DFT results

Q: What does DFT (r2SCAN) give for LiClF2 (C2/m, #12)?
A: The static permittivity is 26.0.

Task: estimate the DFT (r2SCAN) result for ZrTi2AlB (P4/mmm, #123).
Answer: energy of formation -0.43 eV per atom